Compound; Case; Functional; Remark; Result
a-InGaZnO (In:Ga:Zn = 4:1:1); "O atom (neighbours Ga at 1.81 Å (which has 4 O), In at 2.18 Å (6 O), In at 2.20 Å (5 O); 2.52 Å from the defect) at an O vacancy (charge +2; the missing O was bonded to 3 In and 1 Ga; nearest metals In at 2.2 Å, Ga at 2.2 Å, In at 2.4 Å, In at 2.7 Å and Zn at 3.0 Å)"; LAK ΔSCF on r²SCAN geometries; "not checked against measurements; a learned potential made the glass; includes a lasting rearrangement of the glass; without the cell's charged background, about 0.2 eV higher per unit of positive charge"; O 1s BE shift vs. mean O BE of the defect-free film 0.32 eV
short-circuited metal-ferroelectric-metal capacitor of P4mm BaTiO3(001) with RuO2-terminated SrRuO3(001) as the metal; 17 cation planes thick, ending in BaO, cubic perovskite SrRuO3 strained to fit the film, abrupt single-domain model, with Pb in place of all the outermost cations at its top interface, polarized away from the top interface; TASK on r²SCAN+rVV10 geometries; "the same calculation in HSE06 missed its lab check; a band edge is near the Fermi level in r2SCAN+rVV10, so carriers may spill into the film"; "electron barrier height for polarization directed away from the interface 1.14 eV; conduction-band offset from the electrode Fermi level (P toward the interface) 0.37 eV; p-type Schottky barrier with polarisation pointing away from the interface 1.46 eV; φBp at the interface where P points from the film into the electrode 2.23 eV"
fluorine interstitial in melt-quenched amorphous InGaZnO4 (270 K/ps); at a site where it rests at charge -1 as a fluoride ion, with F bonded to Zn at 2.05 Å, Ga at 2.16 Å, In at 2.25 Å, Fermi level at the conduction band minimum, against ½F2; DFT-r2SCAN; "a learned potential made the glass; not checked against measurements; one site in one model"; E^f (q = -1) -3.81 eV
TiN(111)/o-Hf0.5Zr0.5O2/TiN(111) heterostructure with extra O at an areal density of 5.6 nm⁻²; mean line of the regular O atoms 3 to 5.5 Å from the metal in the orthorhombic Hf0.5Zr0.5O2 in a stack; PBEsol on r²SCAN geometries; "one small model of the interface; the oxide has a head-to-head domain wall"; standard deviation of the initial-state O 1s core-level shift across atoms 0.37 eV